First-principles data

r²SCAN+rVV10 predicts that a Hf atom (bonded to 4 N) of intact adsorbed Hf(NEtMe)4 on bare NiSi (010) substrate (Pnma axes, b < a, c) (coverage 0.44 per nm²) (remark: the thin slab distorts; the surface is metastable, as it has a lower form) has a shortest bond length Hf-N of 2.06 Å, a longest bond length Hf-N of 2.28 Å and a height above the adsorbate-free surface's top heavy atom of 2.2 Å.